DFT results

Crystal	Symmetry	Case	Method	Remark	Result
lambda-manganese(IV) oxide	-	iron dopant on a manganese site, substituted fraction x = 1/8	r²SCAN	not the ground state	net spin magnetic moment per cell 23 μ_B; maximum local spin moment 2.703 μ_B
Heusler ScPd₂Al	No. 225	(1 1 0) facet, 6.7 Å thick film	HSE06	-	work function φ 4.12 eV
AgSnSb	No. 216	-	PBEsol	-	isotropic shear modulus μ (Hill approximation) 4.46 GPa; isotropic Young's modulus in the Voigt–Reuss–Hill (VRH) scheme 13.08 GPa; second-order elastic constant C11 83.73 GPa; second-order elastic constant C12 58.30 GPa; second-order elastic constant C44 1.81 GPa; Poisson's ratio (Hill) 0.467
ordered Sn₀.₅GeSi₁.₅N₄	No. 166	-	MS1	-	theoretical largest Eg near the Fermi energy 2.210 eV; theoretical energy separation between the highest filled and lowest empty states 2.210 eV
La8As3PSe4	R-3m	-	r²SCAN+SOC	-	average DOS within approximately ±0.4 eV of the Fermi level 0.421 states/eV per atom
Zr2Sn2S7Se	Pm	sheet, 2 layers	vdW-DF2	doubtful	IP 6.73 eV
TiIrCoAl	No. 99	neutral cobalt vacancy, cell size N_atoms = 32	HSE06	-	spin polarization around the Fermi energy 75.94 %; maximum local spin moment 1.581 μ_B
Ti₃Zn₂N	No. 213	-	PBEsol	-	cell volume per atom 12.9 Å³ per atom